r²SCAN predicts that Th3Pt in Cmcm has a number of electrons in occupied 6d states per Th atom of 2.9, a Th 6d-band center vs. EF (occupied states) of -1.82 eV, a number of electrons in occupied 5f states per Th atom of 0.5, a Th 5f-band center vs. EF (occupied states) of -1.38 eV, a number of electrons in occupied 5d states per Pt atom of 8.7 and a Pt 5d-band center vs. EF (occupied states) of -4.19 eV.

r²SCAN gives tetragonal SnYbLa in I4/mmm, no. 139 a Re(ε) at 633 nm of 0.66 and an imaginary part of the relative permittivity at 633 nm of 18.

r²SCAN predicts that Pt2HfSn in Cmcm has a number of electrons in occupied 5d states per Pt atom of 9.0, a Pt 5d-band center vs. EF (occupied states) of -3.93 eV, a number of electrons in occupied 5d states per Hf atom of 2.9, a Hf 5d-band center vs. EF (occupied states) of -3.56 eV, a number of electrons in occupied 5s states per Sn atom of 1.5 and a Sn 5s-band center vs. EF (occupied states) of -7.79 eV.

r²SCAN gives orthorhombic Ga4CoSm in Cmcm, no. 63 a number of electrons in occupied 4p states per Ga atom of 2.0 and a Ga 4p-band center vs. EF (occupied states) of -3.45 eV.

r²SCAN gives tetragonal Ir2ZrMg in P4/mmm, no. 123 a number of electrons in occupied 4d states per Zr atom of 3.1, a Zr 4d-band center vs. EF (occupied states) of -3.63 eV, a number of electrons in occupied 5d states per Ir atom of 8.2 and an Ir 5d-band center vs. EF (occupied states) of -3.13 eV.

r²SCAN+rVV10 shifted to the HSE06 gap gives WMoS4 in P-6m2 a zero-frequency electronic refractive index of 3.39, an electronic part of the relative permittivity (εel) of 11.5, an optical constant n at 589 nm of 4.16, a long-wavelength birefringence of 0.755, a Δn(589 nm) of 1.541 and an absorption threshold for vertical transitions at α = 1 μm⁻¹ of 2.12 eV.

r²SCAN predicts that triclinic Ge11Si18P3 in P1, no. 1 has a shear modulus of 37.6 GPa, a Young modulus of 97.9 GPa, a Poisson's ratio (μ) of 0.30, a ρ of 3.47 g/cm³, a bulk modulus of elasticity of 82.2 GPa and an AU of 0.77.

r²SCAN gives monoclinic LiGeTaO5 in P21/c, no. 14 an electron effective mass me* at 3° from c of 0.74 m0, an effective mass of conduction electrons along a direction inclined 3° to the reciprocal lattice vector a* of 1.7 m0 and an electron effective mass along b of 4.7 m0.

r²SCAN+U gives monoclinic V3Pb2O9 in Cc, no. 9 a conduction-band density-of-states effective mass of 5.5 m0, a conduction-band effective DOS at room temperature of 3.2e+20 per cm³, an energy separation to the next conduction band of the same spin of 0.11 eV, a mh* of 22 m0, a density of states effective mass of holes of 8.2 m0 and an effective density of states for holes at room temperature of 5.9e+20 per cm³.

GW (G0W0 from HSE06) predicts that Sc4Se5S in C2/m has a computed band gap of 1.06 eV.

HSE06 predicts that monoclinic HfNp2K3S6 in C2/m, no. 12 has a computed band gap of 0.00 eV.

r²SCAN predicts that monoclinic RbPrC2O6 in C2/c, no. 15 has an atomic volume of 14.7 A^3/atom.

r²SCAN+U gives orthorhombic Ni5MnO10B2 in Pmc21, no. 26 a saturation magnetisation μ_0M_s of 0.35 T and a spin polarization at the Fermi level of 100 %.

r²SCAN predicts that Ru-99 Mossbauer data on cubic PdRuCr4 in F-43m, no. 216 has a Ru Mössbauer isomer shift with respect to ruthenium metal of -0.13 mm/s and a Ru Mössbauer quadrupole coupling constant e²qQ of 0.00 mm/s.

r²SCAN+U gives rhombohedral Cr2LiAsO6 in R3, no. 146 an atomic volume of 9.5 A^3/atom.

r²SCAN+rVV10 gives trigonal NpHgPbBr6 in P-31c, no. 163 a formation energy relative to the convex hull of 154 meV/atom, a crystal binding energy relative to isolated atoms of 3.14 eV/atom, a ρ of 5.31 g/cm³ and a DFT+SOC formation energy of -1.129 eV/atom.

HSE06 predicts that C2H7CuNO6P2 in P21/c has a largest magnitude of the magnetisation integrated over one Cu-centred atomic sphere of 0.76 μB.

r²SCAN+rVV10 predicts that tetragonal AgCu3Ba2Sb4 in P-4m2, no. 115 has a formation enthalpy of -0.56 eV/atom.

r²SCAN predicts that orthorhombic MnNb3 in Cmcm, no. 63 has a shear modulus of 52.2 GPa, a Young modulus of 139 GPa, a Poisson's ratio (μ) of 0.33, a ρ of 8.25 g/cm³, a bulk modulus of elasticity of 136 GPa and an AU of 0.11.

r²SCAN gives tetragonal PtNiSc2 in P4/mmm, no. 123 an elastic stiffness constant C11 of 199 GPa, an elastic stiffness constant C12 of 88.6 GPa, an elastic stiffness constant C13 of 111 GPa, an elastic stiffness constant C33 of 190 GPa, an elastic stiffness constant C44 of 56.5 GPa and an elastic stiffness constant C66 of 37.8 GPa.

r²SCAN+rVV10 gives monoclinic C13H9CoNO5 in C2/c, no. 15 a magnetic moment per atom of 0.10 μB/atom.

r²SCAN predicts that orthorhombic Cu3Ba2Si5 in Ibam, no. 72 has an intensity reflection coefficient at 450 nm of 49 %, an intensity reflection coefficient at 550 nm of 51 %, an intensity reflection coefficient at 633 nm of 50 % and an intensity reflection coefficient at 650 nm of 50 %.

r²SCAN+U predicts that orthorhombic BiCu2O6P in Pnma, no. 62 has a number of electrons in occupied 6s states per Bi atom of 1.8, a mean energy of the filled bismuth 6s states measured from the valence band edge of -8.08 eV, a number of electrons in occupied 6p states per Bi atom of 1.3, a mean energy of the filled bismuth 6p states measured from the valence band edge of -3.47 eV, a number of electrons in occupied 3d states per Cu atom of 9.2 and a mean energy of the filled copper 3d states measured from the valence band edge of -3.28 eV.

r²SCAN gives SrAl3 in Pmmn a Sr-site Vzz of -2.31 ×10²¹ V/m², an EFG asymmetry parameter η at the Sr site of 0.35, a Sr quadrupolar coupling magnitude of 17.0 MHz and a highest-frequency Sr NQR line of 2.81 MHz.

r²SCAN+rVV10 gives Sb-121 Mossbauer data on monoclinic SmCa3Sb3 in Cc, no. 9 a site-averaged isomer shift δIS (rel. to InSb) of 1.44 mm/s.

r²SCAN+rVV10 predicts that orthorhombic NaCs2Cl3 in Cmcm, no. 63 has a dNN(Na–Cl) of 2.63 angstrom and a dNN(Cs–Cl) of 3.44 angstrom.

r²SCAN + SOC gives Cu2AsBr5 in P1 a spin splitting ΔEVB of 20 meV, a valence-band spin-splitting coefficient α of 0.10 eV Å, a conduction-band spin splitting of 13 meV and a spin-splitting strength α in the conduction band of 0.09 eV Å.

r²SCAN predicts that tetragonal NiMoCaP2 in I-4m2, no. 119 has a mean Bader charge on calcium atoms of 1.45 e, a mean Bader charge on molybdenum atoms of 0.64 e, a mean Bader charge on nickel atoms of -0.01 e and a mean Bader charge on phosphorus atoms of -1.04 e.

r²SCAN+rVV10 predicts that Rb2LiCaBr5 in Cmc21 has an atomic volume of 32.3 A^3/atom.

r²SCAN+U gives Ba3Al2MoO8 in P-3m1 a number of electrons in occupied 2p states per O atom of 5.2 and a mean energy of the filled oxygen 2p states measured from the valence band edge of -2.99 eV.

r²SCAN+rVV10 gives GeAsP in P21 an average Bader volume of Ge of 18.2 Å3, an average Bader volume of As of 24.9 Å3 and an average Bader volume of P of 24.3 Å3.

r²SCAN predicts that monoclinic Ta6MnC3S6 in C2/m, no. 12 has a shear modulus of 68.5 GPa, a Young modulus of 169 GPa, a Poisson's ratio (μ) of 0.23, a ρ of 9.03 g/cm³, a bulk modulus of elasticity of 98.2 GPa and an AU of 1.1.